With HSE06, we obtain for rubidium auride (RbAu) (space group Fm3̄m, cubic) a calculated Eg (direct) of 2.768 eV. With LDA, we obtain for CdHgSe₂ (space group R3m, rhombohedral) an atomic volume of 27.8 A^3/atom. Calculations on hexagonal perovskite barium nickelate with r²SCAN+rVV10 yield a calculated Eg (direct) of 1.694 eV. With HSE06, we obtain for YSc2GaN4 (space group Pm) (on the lattice of YIn2GaN4) (remark: without LO-TO splitting) a highest-frequency Γ mode without LO–TO splitting of 625 cm-1.